substitutional Si on the C site near the SiO2/4H-SiC(11-20) interface, site coordinated to 4 Si in the 4H-SiC layer, at a distance of 3.8 Å from interface 1
functional: r2SCAN meta-GGA
remark: one site in one model; shallow levels aren't counted
equilibrium defect charge at E_F − E_V = 0, referenced to the 4H-SiC valence band: 1 e
q at E_F = E_CBM (4H-SiC): 0.00 e